Cd8STe7 [Amm2], neutral Cd vacancy (site 1 of 4), 32-atom cell, from the pure elements | WC (remark: doubtful: it includes the strain energy of another functional's geometry) | formation enthalpy: 2.48 eV
Cd₂HgTe₃ [#156], neutral H at an interstitial site, 36-atom cell, μi = μi(pure element) | SCAN (remark: doubtful: it includes the strain energy of another functional's geometry) | formation enthalpy: 1.19 eV
ordered PtS₀.₂Se₁.₆Te₀.₂ [#156], neutral Pt vacancy (site 2 of 5), 45-atom cell, μi = μi(pure element) | optB88-vdW (remark: doubtful: it includes the strain energy of another functional's geometry) | formation enthalpy: 2.43 eV
Pd₈Zn₂Se [#123], neutral Pd antisite on the Se site, 44-atom cell, μi = μi(pure element) | r2SCAN+D3(BJ)-ATM | formation enthalpy: 2.55 eV
Mo₃Se₃I [#148], neutral I vacancy, 28-atom cell, μi = μi(pure element) | r²SCAN | formation enthalpy: 2.75 eV
Y8Si3Te4Se [R-3m], neutral Y vacancy (next to 3 Si and 3 Te), 32-atom cell, from the pure elements | rMS-RPBEl (remark: doubtful: it includes the strain energy of another functional's geometry) | formation enthalpy: 4.24 eV
Ba₂MgP₂ [#72], neutral Li at an interstitial site, 30-atom cell, μi = μi(pure element) | r²SCAN | formation enthalpy: 0.63 eV
Ti₆AlAs₂ [#157], neutral Al antisite on the As site, 27-atom cell, μi = μi(pure element) | LAK (remark: doubtful: it includes the strain energy of another functional's geometry) | formation enthalpy: 2.16 eV
V₇Al [#65], neutral vanadium vacancy (next to 2 Al and 6 V), 32-atom simulation cell, Al-rich chemical potentials | r²SCAN | formation enthalpy: 2.75 eV
RuRh2 [I4/mmm], neutral Rh vacancy, 27-atom cell, Ru-rich | MS2 (remark: doubtful: it includes the strain energy of another functional's geometry) | formation enthalpy: 3.03 eV
Nb₅BGe₃ [#193], neutral Ge vacancy, 36-atom cell, μi = μi(pure element) | AM05 (remark: doubtful: it includes the strain energy of another functional's geometry) | formation enthalpy: 3.54 eV
ordered SnS₁.₅Te₀.₅ [#156], neutral Te vacancy, 24-atom cell, μi = μi(pure element) | GGA-PBEsol (remark: doubtful: it includes the strain energy of another functional's geometry) | formation enthalpy: 0.40 eV
Ni7Ge4 [P-6m2], neutral Ni vacancy (site 1 of 4), 33-atom cell, Ni-rich | GGA-PBEsol | formation enthalpy: 0.08 eV
Ba₂TiNbO₆ [#225], neutral Ti interstitial, 40-atom cell, μi = μi(pure element) | HSE (remark: doubtful: it includes the strain energy of another functional's geometry) | formation enthalpy: 5.44 eV
TiRuGe [#62], neutral Ru antisite on the Ti site, 24-atom cell, μi = μi(pure element) | r²SCAN | formation enthalpy: 1.49 eV
Y₂Ir₃Ga [#166], neutral Y vacancy, 24-atom cell, μi = μi(pure element) | PET-OMAD-S (machine-learned potential) | formation enthalpy: 3.15 eV
Pd₅Bi₂ [#2], neutral Pd vacancy (site 3 of 4), 28-atom simulation cell, Bi-rich chemical potentials | HSE (remark: doubtful: it includes the strain energy of another functional's geometry) | formation enthalpy: 0.08 eV
Co₂Pt₃Ni [#147], neutral Ni vacancy, 36-atom cell, μi = μi(pure element) | HSE (remark: doubtful: it includes the strain energy of another functional's geometry) | formation enthalpy: 1.32 eV
Y₃Al₄Ge₂ [#157], neutral N at an interstitial site, 27-atom cell, μi = μi(pure element) | r2SCAN+D3(BJ)-ATM | formation enthalpy: -2.31 eV
ordered LaAu₂In₀.₅Ga₁.₅ [#115], neutral La interstitial, 30-atom cell, μi = μi(pure element) | GGA-PBEsol | formation enthalpy: 1.95 eV
TaPt [P4/nmm], neutral Pt-on-Ta antisite, 32-atom cell, Pt-rich | r²SCAN | formation enthalpy: 0.16 eV
CaLa₂RuO₆ [#14], neutral La interstitial, 40-atom cell, μi = μi(pure element) | GGA-PBEsol | formation enthalpy: 2.16 eV
Ba₂YAuO₆ [#225], neutral O vacancy, 40-atom cell, μi = μi(pure element) | GGA-PBEsol | formation enthalpy: 1.71 eV
ordered In₀.₅Al₀.₅P₀.₅As₀.₅ [#115], neutral Al antisite on the As site, 32-atom cell, μi = μi(pure element) | r²SCAN | formation enthalpy: 3.22 eV